an N dangling bond (backed by two Si) near the interface of Si3N4 on the polar faces of GaN, 5.5 Å into the amorphous Si3N4 from interface 1, the Ga face, (0001), of GaN against Si3N4, total charge 0, reaction: N• + H2 → N-H + H by RPBE (remark: one path at one site in one model; the released atom ends up bonded, not free; not checked against measurements) -> apparent reaction barrier measured from the isolated neutral dangling bond and gaseous H2 1.48 eV, FS energy referenced to the separated reactants, neutral dangling bond and gas-phase H2 0.45 eV, reaction energy ΔEr with non-interacting reactants and non-interacting products 0.25 eV
N dangling bond (backed by three Ga) near the interface of Al2O3 on Al0.25Ga0.75N(0001), 1.0 Å into the Al0.25Ga0.75N from interface 2, the N face, (000-1), of Al0.25Ga0.75N against Al2O3, total charge 0, reaction: N• + H2 → N-H + H by r2SCAN (remark: one path at one site in one model; a doubtful saddle; no saddle lies above both ends; not checked against measurements) -> apparent reaction barrier measured from the isolated neutral dangling bond and gaseous H2 0.51 eV
Si•(Si₂Ge) dangling bond near the HfO2/SiO2/Si0.5Ge0.5(001) interface with the Si0.5Ge0.5 held to the Si in-plane lattice, 0.6 Å into the Si0.5Ge0.5 from interface 4, the lower (001) face of Si0.5Ge0.5 against SiO2, total charge 0, reaction: Si• + H2 → Si-H + H by LC-ωPBE (remark: one path at one site in one model; the released atom ends up bonded, not free; more than one step, with one saddle converged; the same calculation in HSE06 missed its lab check) -> apparent reaction barrier measured from the isolated neutral dangling bond and gaseous H2 1.33 eV
As dangling bond (backed by two Ga and one As) near the interface of Al2O3 on As-terminated GaAs(001), 1.2 Å into the GaAs from interface 1, the upper As-terminated (001) face of GaAs against Al2O3, total charge 0, reaction: As• + H2 → As-H + H by LC-ωPBE (remark: one path at one site in one model; the dangling bond's spin starts on another atom; a route with other bond changes is lower; the released atom ends up bonded, not free; not checked against measurements) -> apparent reaction barrier measured from the isolated neutral dangling bond and gaseous H2 0.37 eV
Ga3≡N• dangling bond near the SiO2/polar GaN interfaces, 0.8 Å into the GaN from interface 2, the N face, (000-1), of GaN against SiO2, total charge 0, reaction: N• + H2 → N-H + H by LC-ωPBE (remark: one path at one site in one model; not checked against measurements) -> apparent reaction barrier measured from the isolated neutral dangling bond and gaseous H2 0.75 eV, FS energy referenced to the separated reactants, neutral dangling bond and gas-phase H2 -0.20 eV, reaction energy ΔEr with non-interacting reactants and non-interacting products -0.48 eV
dangling bond on an N atom bonded to two Si, near Si3N4/polar-Al0.25Ga0.75N interfaces, 2.7 Å into the amorphous Si3N4 from interface 1, the metal face, (0001), of Al0.25Ga0.75N against Si3N4, total charge 0, reaction: N• + H2 → N-H + H by HSE06 (remark: one path at one site in one model; the dangling bond's spin starts on another atom; the released atom ends up bonded, not free; more than one step, with one saddle converged; not checked against measurements) -> apparent reaction barrier measured from the isolated neutral dangling bond and gaseous H2 1.05 eV
a Ge dangling bond (backed by three Ge) near the interface of HfO2 on Ge(001), 0.7 Å into the Ge from interface 2, the lower (001) face of Ge against HfO2, total charge 0, reaction: Ge• + H2 → Ge-H + H by RPBE (remark: one path at one site in one model; the released atom ends up bonded, not free; an end point may not be fully relaxed; more than one step, with one saddle converged; not checked against measurements) -> apparent reaction barrier measured from the isolated neutral dangling bond and gaseous H2 1.76 eV
N dangling bond (backed by three Ga) near the interface of Al2SiO5 on GaN(0001), 1.1 Å into the GaN from interface 2, the N face, (000-1), of GaN against Al2SiO5, total charge 0, reaction: N• + H2 → N-H + H by LC-ωPBE (remark: one path at one site in one model; the released atom ends up bonded, not free; a doubtful saddle; no saddle lies above both ends; not checked against measurements) -> apparent reaction barrier measured from the isolated neutral dangling bond and gaseous H2 0.75 eV
an N dangling bond (backed by two Si) near the interface of Si3N4 on Si(001), 3.0 Å into the amorphous Si3N4 from interface 1, total charge 0, reaction: N• + H2 → N-H + H by HSE06 (remark: one path at one site in one model; the released atom ends up bonded, not free; an end point may not be fully relaxed; more than one step, with one saddle converged; not checked against measurements) -> apparent reaction barrier measured from the isolated neutral dangling bond and gaseous H2 0.67 eV
trivalent silicon center bonded to two Si and one Ge near the boundary between nitrided SiO2 and Si0.75Ge0.25(110) biaxially strained to match silicon, 0.6 Å into the Si0.75Ge0.25 from interface 1, total charge 0, reaction: Si• + H2 → Si-H + H by HISS (remark: one path at one site in one model; the released atom ends up bonded, not free; an end point may not be fully relaxed; more than one step, with one saddle converged; the same calculation in HSE06 missed its lab check) -> apparent reaction barrier measured from the isolated neutral dangling bond and gaseous H2 1.29 eV
Si4O5N2 on Si(001), Si dangling bond (backed by three Si, a centre of the Pb family) near the interface, 0.9 Å into the Si from interface 1, total charge 0, reaction: Si• + H2 → Si-H + H by r²SCAN+rVV10 (remark: one path at one site in one model; the released atom ends up bonded, not free; the same calculation in HSE06 missed its lab check) -> apparent reaction barrier measured from the isolated neutral dangling bond and gaseous H2 0.77 eV, FS energy referenced to the separated reactants, neutral dangling bond and gas-phase H2 0.47 eV, reaction energy ΔEr with non-interacting reactants and non-interacting products 1.44 eV
a Si dangling bond (backed by three C) near the interface of Al2O3 on 4H-SiC(0001), 0.9 Å into the 4H-SiC from interface 1, the Si face, (0001), of 4H-SiC against Al2O3, total charge 0, reaction: Si• + H2 → Si-H + H by RPBE (remark: one path at one site in one model; a doubtful saddle; no saddle lies above both ends; the H2 is bound to the site; the same calculation in HSE06 missed its lab check) -> apparent reaction barrier measured from the isolated neutral dangling bond and gaseous H2 1.56 eV
Si•(Si₂Ge) dangling bond near the HfO2/SiO2/Si0.75Ge0.25(001) interface with the Si0.75Ge0.25 held to the Si in-plane lattice, 0.4 Å into the Si0.75Ge0.25 from interface 1, the upper (001) face of Si0.75Ge0.25 against SiO2, total charge 0, reaction: Si• + H2 → Si-H + H by RPBE (remark: one path at one site in one model; the released atom ends up bonded, not free; a higher saddle may be missing; the same calculation in HSE06 missed its lab check) -> apparent reaction barrier measured from the isolated neutral dangling bond and gaseous H2 1.43 eV
HfO2/SiO2 stack on Si(110), Si dangling bond (backed by three Si, a centre of the Pb family) near the interface, 0.7 Å into the Si from interface 1, the upper (110) face of Si against SiO2, total charge 0, reaction: Si• + H2 → Si-H + H by r2SCAN (remark: one path at one site in one model; a doubtful saddle; no saddle lies above both ends; the same calculation in HSE06 missed its lab check) -> apparent reaction barrier measured from the isolated neutral dangling bond and gaseous H2 1.20 eV
an N dangling bond (backed by three Ga) near the interface of SiO2 on the polar faces of Al0.25Ga0.75N, 0.9 Å into the Al0.25Ga0.75N from interface 2, the N face, (000-1), of Al0.25Ga0.75N against SiO2, total charge 0, reaction: N• + H2 → N-H + H by RPBE (remark: one path at one site in one model; a route with other bond changes is lower; a higher saddle may be missing; not checked against measurements) -> apparent reaction barrier measured from the isolated neutral dangling bond and gaseous H2 1.52 eV
threefold-coordinated Si atom (O_3≡Si•) near the interface of SiO2 on Si(001) (model 2), 2.6 Å into the amorphous SiO2 from interface 1, total charge 0, reaction: Si• + H2 → Si-H + H by HSE06 (remark: one path at one site in one model; this method missed its lab check) -> apparent reaction barrier measured from the isolated neutral dangling bond and gaseous H2 0.72 eV, reaction energy ΔEr with non-interacting reactants and non-interacting products 0.28 eV